According to ωB97M-V//ωB97X-D3(BJ), the gas-phase dissociative electron attachment e⁻ + TeH(NEt2) → Te(NEt2) + H⁻ (remark: not checked against measurements) has a thermochemical threshold at 0 K of 1.73 eV.
At the r2SCAN+rVV10//rev-vdW-DF2 level, Ru(PhEt)(chd) adsorbed on Ru(10-15) precovered with 11.8 H per nm² (1.69 nm² cell, PhEt: ethylbenzene, chd: 1,3-cyclohexadiene) (remark: the same calculation in rev-vdW-DF2 missed its lab check on clean surfaces; an adsorbate's ring lies on the surface, and has nearly left its metal) shows an E_ads (negative if bound) of -4.48 eV.
At the RPBE//rev-vdW-DF2 level, CH2NH* on Al/Cu-terminated η2-CuAl(001), Miller indices in the b < c < a setting (remark: the same calculation in rev-vdW-DF2 missed its lab check) shows an E_ads (negative if bound) of -1.50 eV and a ΔEf (vs. CH4(g), NH3(g), H2(g)) of 0.96 eV.
At the DD-RSH-CAM level, substitutional Pd on the Sn site (Pd_Sn) in tetragonal Zn2SnO4 (zinc orthostannate) [P4122] shows a r_min(Pd–O), charge state q = +2 of 1.97 Å, a magnitude of the Pd displacement from its lattice site for defect charge +2 of 0.15 Å, a r_min(Pd–O), charge state q = +1 of 1.95 Å, a magnitude of the Pd displacement from its lattice site for defect charge +1 of 0.07 Å, a r_min(Pd–O), charge state q = 0 of 1.97 Å and a magnitude of the Pd displacement from its lattice site for defect charge 0 of 0.06 Å.
According to B3LYP-D4/C-PCM, the first intermediate in the aqueous cleavage of the Ge-O bond of Ge(OH)3-OGe(OH)3 (a cluster model of GeO2) by HF2⁻ (6 further explicit waters, etchant at 1 mol/L, associative path; at this point: adduct) has a Ge–O distance to the leaving group of 1.886 Å, a length of the new Ge-F bond of 1.878 Å and a new bond–leaving group bond angle of 175 deg.
According to r2SCAN+rVV10, the etch step (*Ge)2(*GeH)Si(OH) + H2O(g) → (*Ge)2Si(OH)2 + *GeH2 (H2O breaking the Si-Ge dimer bond) on slab of Si0.5Ge0.5(100) with OH and H bonded to the Si and Ge atoms of each dimer, respectively, on alternating sides of the row (at the Si atom initially bonded to one O (1.66 Å) and three Ge (2.39, 2.39, 2.46 Å), 2.46 Å bond cleaved, 1.22 nm² surface cell) (remark: its k-points omit Γ, so the gap may be too wide; one random arrangement of the alloy) has a slab HOMO energy vs. vacuum before the reaction step of -4.72 eV and an energy of the lowest unoccupied state of the initial slab, referenced to vacuum of -3.24 eV.
According to r2SCAN+rVV10, antipolar Pbca-HfO2 with 12.5% of the host cations replaced by lanthanum and 3.12% of the oxygen sites left vacant to compensate (in-plane lattice fixed to the polar phase's (111) plane at +2% biaxial strain, most stable orientation of this phase, one Hf28La4O62 special quasirandom structure) has a V per cation of 35.06 Å³ and a mean in-plane stress (tensile positive) of 6.1 GPa.
According to r2SCAN, an In atom (bonded to 6 O; 2.50 Å from the defect) at an O vacancy with one H 4.1 Å away (charge -1; as H on metal; the missing O was bonded to 2 In and 2 Zn; the metals nearest to the vacant site are Zn at 1.6 Å, In at 1.8 Å, In at 2.5 Å, In at 3.1 Å and Zn at 3.3 Å) in amorphous In-Zn oxide (In:Zn = 1:1) (remark: such values missed their lab check, which had only other elements; a learned potential made the glass; metals trap two of the electrons, and in HSE06 such forms are almost never as stable as charge +1) has a ¹¹⁵In NQCC (C_Q) of 116 MHz and a quadrupolar asymmetry parameter ηQ of 0.34.
According to HSE06 ΔSCF on r2SCAN+rVV10 geometries, a C atom (in C6H5S; bonded to H and 2 C; one of 5 alike) of reacted PhSH (split into C6H5S (on Zr) and H (on O)) on hydroxylated m-ZrO2(-111) at a bridging OH coverage of 4.5 nm⁻² (coverage 0.75 × 10¹⁴ cm⁻²) (remark: not checked against measurements; other products may be lower) has a core-level C 1s binding-energy shift (relative to C bonded to H and 2 C in gaseous PhSH, a mean over 5 such atoms) of -1.39 eV.
At the r2SCAN+rVV10 level, the removal of one surface atom as CoO(g) on (111) surface of CoSi2, terminated by a Si-Co-Si trilayer and initially bare, after adsorbing 24.6 O per square nanometre (1.10 nm² supercell) (remark: not checked against measurements; a rebuilt layer, which a real surface needn't reach; an upper bound; the slab may be too thin) shows a minimum removal energy over the sites sampled, any ligands coming from the surface of 8.22 eV.
According to r2SCAN+rVV10, one Cl2 molecule in ordinary-density a-SiO2 constructed with a bond-switching algorithm (most stable site in a single supercell, center 2.79 Å from the nearest unperturbed host atom, shortest guest–host distance d(Cl–O) = 3.02 Å, static) (remark: the glass is a bond-switching model) has an ω_harm of the guest (highest mode, fixed host) of 550 cm^-1, a 2nd highest harmonic vibrational wavenumber of the guest in the rigid glass of 160 cm^-1, a 3rd highest harmonic eigenfrequency of the guest with the glass immobilised of 120 cm^-1, a 4th largest harmonic wavenumber of the guest species with the host immobilized of 90 cm^-1, a 5th largest harmonic wavenumber of the guest species with the host immobilized of 70 cm^-1 and a 6th largest harmonic wavenumber of the guest species with the host immobilized of 60 cm^-1.
At the r2SCAN level, an extra Ni atom in amorphous Si2N2O (charge 0, mean over cells' lowest sites) (remark: this method missed its lab check; a learned potential made the glass) shows a nearest-neighbour distance from Ni of 1.92 Å.
According to PBEsol ΔSCF on r2SCAN+rVV10 geometries, an F atom (in C2F3O2; bonded to C, and to Y of the surface) of the adsorbed product of the step OH* + CF3COOH → O2CCF3* + H2O on hydroxylated bixbyite Y2O3(111), with 3.1 bridging OH per nm² (coverage 0.52 per nm²) (remark: not checked against measurements; the product may have lower forms) has a F 1s core-electron binding energy shift (ΔCEBE) relative to F bound to C in an isolated CF3COOH molecule of -1.68 eV.
At the r2SCAN on HSE06 geometries level, H in an interstitial position complexed with an O monovacancy (H_i–V_O) in zircon-type ZrSiO4 (charge -2, spin 1/2, about C1 symmetry, nucleus: O with 1 Si at 1.62 Å and 2 Zr at 2.10 to 2.29 Å, 2.29 Å from the atom with the most spin) shows an e²qQ/h for ¹⁷O of -3.00 MHz and a spin density integrated over the atom's Voronoi cell of 0.034 electrons.
According to optB88-vdW//rev-vdW-DF2, *HCOOH → *COOH + *H on Mo(321) predosed with fluorine to 10.8 atoms nm⁻² (supercell area of 1.11 nm²) (remark: not checked against measurements; the layer rearranges into a higher form than its reference, and a lower one may exist) has a ΔEr (each adsorbed species calculated separately) of 0.11 eV.
At the PBEsol on HSE06 geometries level, Zr on In's site next to interstitial F in bixbyite In2O3 [Ia-3] (charge +1, spin 1/2, on the In site with 6 O at a mean 2.19 Å, about C1 symmetry) (remark: a lower, rearranged state exists) shows a summed spin population Σρ(F) of 0.09 electrons, a summed spin population Σρ(In) of -0.01 electrons, a summed spin population Σρ(O) of 0.93 electrons and a summed spin population Σρ(Zr) of -0.01 electrons.
At the ωB97M-V//ωB97X-D3(BJ) level, the gas-phase proton-transfer reaction Hf(CH3O)3(OH) + H2O → Hf(CH3O)2(OH)2 + CH3OH shows an Eckart-barrier tunneling enhancement factor at the highest saddle point at 100 °C of 1, an Eckart-barrier tunneling enhancement factor at the highest saddle point at 200 °C of 1, an Eckart-barrier tunneling enhancement factor at the highest saddle point at 300 °C of 1 and an Eckart-barrier tunneling enhancement factor at the highest saddle point at 400 °C of 1.
At the PBEsol on HSE06 geometries level, an O vacancy with 2 La in place of Hf and Zr beside it (charge 0; 0.8 Å into the orthorhombic Hf0.5Zr0.5O2 from the interface; nearest its centre are La at 1.8 Å, O at 1.9 Å and La at 2.1 Å) in a stack of Hf0.5Zr0.5O2 (orthorhombic, (100) orientation) on SiO2 (amorphous) (remark: atoms' shifts narrowly missed their lab check; one small model of the interface; the alloy is an ordered stand-in; includes a wider rearrangement of the stack; atoms move off their sites) shows a defect-induced initial-state O 1s CLS of a single atom at 1.9 Å from the centre of the defect of -0.18 eV, a defect-induced O 1s core-level binding energy shift (initial-state approximation, single atom at 2.6 Å from the defect centre, lower-valued of 2 groups there) of -0.41 eV, a defect-induced ΔEB(O 1s) (initial state, one atom 2.6 Å from the defect center, higher of 2 distinct values there) of -0.27 eV, a defect-induced initial-state O 1s CLS of a single atom at 2.7 Å from the centre of the defect of -0.13 eV, a defect-induced initial-state O 1s CLS of a single atom at 2.8 Å from the centre of the defect of 0.83 eV and a defect-induced initial-state O 1s CLS of a single atom at 2.9 Å from the centre of the defect of 0.55 eV.
According to rev-vdW-DF2, H2* dissociation to 2 H* on CoAl(110) (Al/Co termination, 7.7 Cl/nm² precoverage) (supercell area of 0.91 nm²) (remark: this method missed its lab check on clean surfaces' barriers; the program warned about an electronic state) has an ETS − E(separately adsorbed products) of 2.13 eV and a TS energy vs. gas-phase reactant of 1.14 eV.
According to r2SCAN molecular dynamics, the recoil ejection of F from the surface of initially bare amorphous InGaZnO4, then modified (added HF: 3.4 per nm²) (kick along the outward normal to the F atom, which has 1 F-In bond to the surface and lies 0.90 Å below the highest atom, 1.16 nm² cell at 0 K) (remark: not checked against measurements; a learned potential made the glass) has an estimated outward kinetic energy Ek retained by the fluorine atom after ejection by a recoil of 7.705 eV of 1.64 eV.
At the ωB97X-D3(BJ) level, gaseous AlH(CH3CH2O)(CH3) shows a dipole moment μ of 0.28 D.
According to DD-PBE0 on HSE06 geometries, Ge on Al's site next to Zr on Al's site in wurtzite AlN [P63mc] (charge -1, spin 1/2, about Cs symmetry, nucleus: Al with 4 N at 1.87 to 1.90 Å, 3.01 Å from the atom with the most spin, mean of 2 alike) (remark: the isotropic part lacks core polarization) has an a_iso(²⁷Al) of 7.07 MHz and an axial part b of the aluminum-27 hyperfine interaction (A∥ = A_iso + 2b) of 0.91 MHz.
At the rev-vdW-DF2 level, the dissociation of adsorbed O3 into adsorbed O2 and O on Rh(211) with 1.7 preadsorbed Cp ligands per nm² (supercell area of 1.78 nm²) (remark: this method missed its lab check on clean surfaces' barriers; it may split as it lands; the search may have missed a lower arrangement of the layer; no saddle was found on the path) shows a ΔE from the separately adsorbed products to the top of the proposed path of 2.86 eV.
At the PBE0-D3(BJ)/SMD//B3LYP-D4 level, the breaking of the Si–O linkage by the H2F3⁻ ion in water for phosphosilicate glass modeled as the Si(OH)3-OPO(OH)2 cluster (3 additional explicit water molecules, 1 M etchant, associative mechanism) (remark: this method missed its lab check) shows a ΔGRC relative to isolated reactants (T = 25 °C) of -35.5 kJ mol⁻¹, a relative Gibbs free energy of TS1 (Si-F bond forming and 4 H transfers, 25 °C, separated reactants set to zero) of 8.3 kJ mol⁻¹, a Gibbs free energy at 25 °C of adduct intermediate Int1 referenced to the infinitely separated reactants of -27.3 kJ mol⁻¹, a Gibbs energy ΔG at 25 °C of transition state 2 (2 hydrogen transfers) referenced to infinitely separated reactants of -0.6 kJ mol⁻¹, a Gibbs free energy of the second intermediate (adduct) relative to the separated reactants at 25 °C of -32.0 kJ mol⁻¹ and a free energy of the third transition state (Si-O bond breaking with hydrogen transfer) with respect to the isolated reactants at 25 °C of -16.4 kJ mol⁻¹.
According to r2SCAN+rVV10 with PBEsol's Born charges and ε∞, perovskite PbTiO3 ((110) film at 0% biaxial strain, space group P1, pseudocubic axes a ≤ b, single domain at 0 K and fixed strain) (remark: this method missed its lab check; the cell is polar, so this may be a frozen ferroelectric's response; r2SCAN+rVV10 missed a lab check of how strain shifts anatase's soft mode) has a field-induced polarization perpendicular to the film at 1 MV/cm, for the softer field polarity of 7.99 μC/cm² and an out-of-plane Wst at 1 MV/cm (softer field polarity) of 4.17 J/cm³.
At the LAK on r2SCAN geometries level, a Ga atom (bonded to 4 O; 3.33 Å from the defect) at an O vacancy holding one H (charge +1; as H on metal; the missing O was bonded to 1 In and 2 Ga; nearest metals Ga at 1.8 Å, Ga at 2.2 Å, In at 3.3 Å, In at 3.4 Å and Ga at 3.5 Å) in a-In–Ga–Zn–O with cation ratio In:Ga:Zn = 1:2:1 (remark: such values missed their lab check; a learned potential made the glass) shows a ⁷¹Ga quadrupole coupling constant (C_Q) of 20.4 MHz.
According to r2SCAN molecular dynamics, a recoiling N atom in BN (hexagonal BN structure, bonded to 3 B, 192-atom cell at 0 K, at r2SCAN+rVV10's lattice, kicked along [0.76 -1 0.24 -0.22], 24° from pointing at a bonded neighbour, on a line that passes 0.6 Å from the B atom 1.3 Å ahead, one trajectory after a recoil of 32.6 eV) has a kinetic energy of the primary knock-on atom at 26.29 fs of 3.86 eV, a kinetic energy of the primary knock-on atom at 38.71 fs of 2.40 eV, a kinetic energy of the primary knock-on atom at 57.81 fs of 0.17 eV, a kinetic energy of the primary knock-on atom at 88.84 fs of 0.48 eV, a kinetic energy of the primary knock-on atom at 131.97 fs of 0.30 eV and a kinetic energy of the primary knock-on atom at 196.59 fs of 0.04 eV.
According to r2SCAN-D4//ωB97X-D3(BJ), the gas-phase abstraction NbH3Cp2 + NH2 → NbH2Cp2 + NH3 (remark: the same calculation in ωB97M-V missed its lab check on activation energies) has an activation enthalpy at 298 K relative to the separated reactants on the doublet surface of -16.6 kJ mol⁻¹.
At the LAK with a full core hole on r2SCAN geometries level, an O atom (neighbours Ga at 1.83 Å (which has 4 O), Ga at 1.83 Å (4 O), Ga at 1.98 Å (5 O)) in amorphous GaZnO_x (Ga/Zn = 5/1) (pristine, quenched model 7, 1 eV broadening, energies calibrated against the measured ZnO peak) (remark: such values missed their lab check; a learned potential made the glass) shows an O K-edge onset energy (σ = 0.25 Mb) of 532.88 eV, a normalized first moment of the O K-edge XAS spectrum over 528–548 eV of 539.05 eV, an oxygen K-edge absorption peak energy (1st of 4 peaks) of 534.5 eV, an energy of the 2nd of 4 maxima in the oxygen K-edge X-ray absorption spectrum of 536.8 eV, an energy of the 3rd of 4 absorption maxima at the oxygen K edge of 540.8 eV and a photon energy of the 4th of 4 absorption maxima at the oxygen K edge of 545.2 eV.
According to ωB97M-V//r2SCAN+rVV10, MoO2Cl2 on fluorine-treated MgO(111), bridging F density 13.1 nm⁻² (molecularly adsorbed at 1.09 per nm²) (remark: not checked against measurements) has an adsorption energy E_ads (negative = exothermic) of -0.37 eV.
According to r2SCAN+rVV10, the reaction La-O + H2 → La-H + H-O of one molecule with one La-O bond in amorphous La2Si2O7 network (initial state, molecule next to a typical 2.43 Å bond, attacked La [8 O], leaving O [1 Si, 2 La, 108° and 157° to the bond]) (remark: a learned potential made the glass) has a Bader atomic charge Q of the attacked lanthanum centre of 2.26 e, a Bader charge on the leaving O atom of -1.55 e, a partial charge (Bader) on the attacking H of the molecule of -0.07 e and a QTAIM charge of the transferred H atom of 0.06 e.
According to PBEsol, the band of the bend of SiH bonded to two Ge and Si (4 modes per cell) at the reacting site before the step H* + H* → H2(g) (at the two atoms of one dimer (Si-H and Si-H)) on otherwise clean Si0.25Ge0.75(001)-2×1 (2.5 nm² surface cell) has an intensity-weighted centroid of the harmonic frequencies of 578 cm^-1.